crystal  space group  functional  remark  ΔH_mix relative to Fe4Pd5 (I4/mmm) and Fe4Pt5 (I4/mmm) [meV/atom]
Fe4Pd2Pt3  Fmm2, #42  MACE-MPA-0 (machine-learned potential)  doubtful: the cell and its end members may not have kept one structure  -2.765